Fe replacing In in InSiTe₃ (P3̄1m, no. 162) (1/6 substitution) was studied in vdW-DF (remark: doubtful: it includes the strain energy of another functional's geometry), where its substitution energy equals 1.44 eV.

Within DFT-PBEsol, Cl replacing I in a sheet of ZrS₂I₂ (1/12 substitution) is found to have a substitution energy of -0.80 eV.

Within DFT-r2SCAN, Sc substituting for Hf in HfMnAu4 (P4/mmm) (1 in 4) is found to have a substitution energy of -0.88 eV.

Within MACE-MPA-0 (machine-learned potential), B replacing N (site 6 of 7) in hafnium zirconium titanium nitride (HfZr₅TiN₇) (Cm, no. 8) (1/21 substitution) is found to have a substitution energy of 1.65 eV.

Re substituting for Ag in AgNCO (P21/m) (1 in 8) was studied in r²SCAN+rVV10, where its substitution energy equals 3.74 eV.

O replacing S (site 5 of 6) in magnesium cadmium zinc sulfide (Mg₃CdZn₂S₆) (R3m, no. 160) (1/18 substitution) was studied in DFT-r2SCAN, where its substitution energy equals -0.92 eV.

Within DFT-r2SCAN, Ni replacing Pt (site 3 of 4) in intermetallic Pt₉Pd₂Au (P4/mmm, no. 123) (1/36 substitution) is found to have a substitution energy of -0.08 eV.

Within DFT-r2SCAN, Bi replacing vanadium (site 1 of 3) in vanadium sulfide (V₅S₈) (C2/m, no. 12) (1/10 substitution) is found to have a substitution energy of 2.17 eV.

Cu replacing In (site 2 of 2) in epsilon-InSe (P6̄m2, no. 187) (1/16 substitution) was studied in DFT (LDA) (remark: doubtful: it includes the strain energy of another functional's geometry), where its substitution energy equals 1.39 eV.

C replacing B in strontium platinum boride (SrPt₂B) (P3₂12, no. 153) (1/9 substitution) was studied in DFT-r2SCAN, where its substitution energy equals 1.53 eV.

Within DFT-HSE06, Mo substituting for Sc in ScZrN2 (P4/mmm) (1 in 8) is found to have a substitution energy of 3.71 eV.

Pb substituting for Al (site 1 of 2) in Ga3Al2BAs6 (P1) (1 in 4) was studied in DFT-HSE06, where its substitution energy equals 2.54 eV.

Sb replacing As in chalcopyrite ZnSiAs₂ (1/16 substitution) was studied in DFT-r2SCAN, where its substitution energy equals 0.77 eV.

Within DFT-HSE06, Ga substituting for Zn (next to 3 S and 1 Te) in Cd2Zn2S3Te (Pm) (1 in 8) (remark: doubtful: it includes the strain energy of another functional's geometry) is found to have a substitution energy of 1.49 eV.

Within PET-OMat-S (machine-learned potential), As replacing S in cesium copper sulfide (CsCu₃S₂) (P3̄m1, no. 164) (1/12 substitution) is found to have a substitution energy of 1.92 eV.

Bi replacing Mg in magnesium yttrium telluride (MgY₂Te₄) (I4₁/amd, no. 141) (1/4 substitution) was studied in rMS-RPBEl (remark: doubtful: it includes the strain energy of another functional's geometry), where its substitution energy equals 2.58 eV.